Compound, System, Theory, Remark, Result
thermal Ru ALD on Ru(0001) (Ru(acac)3 + O2), "doses: 10 Pa for 2 s then 100 Pa for 10 s, with 5 s purges, acac: acetylacetonate", a mean-field microkinetic model on rev-vdW-DF2 (worse than guessing on published processes), "this model missed its lab check; the model has no sink for the precursor's carbon, so any that stays limits growth; no sign that the precursor is stable; rests on which adsorbates are assumed to crowd each other; the precursor may go on decomposing, so the real window may end far lower; the film may be impure", "highest temperature of the ALD window, scanned from 50 to 400 °C 400 °C"
α-cristobalite SiO2(101) with a single-silanol density of 4.9 × 10^14 cm⁻², "etch step (*O)3SiH + H2O(g) → (*O)2SiH(OH) + *OH (H2O breaking the Si-O back bond), 1.63 nm² surface cell", HSE06-D3(BJ)//r2SCAN+rVV10, r2SCAN+rVV10 missed its lab check on barriers, activation barrier relative to the adsorbed state 1.89 eV; transition-state energy relative to the separated reactants 1.24 eV; reverse barrier 0.79 eV